First-principles data

| Crystal | Space group | Case | Method | Calculated min. direct gap [eV] |
|---|---|---|---|---|
| tetragonal Cs2ZrBr5I | I4mm | +0.8% isotropic strain within the (100) plane | DD-RSH-CAM | 4.776 |